Simulation summary

Crystal  Space group  System  Theory  Remark  Result
Co<sub>4</sub>Mn<sub>3</sub>Ge  I4/mmm  -0.8% biaxial strain in the (100) plane  PET-OMat-S (machine-learned potential)  -  mean atomic volume 11.5 Å³/atom
MoZrN  P4/nmm  at 16 GPa  DFT-r2SCAN  without LO-TO splitting  top zone-centre optical mode 605 cm^-1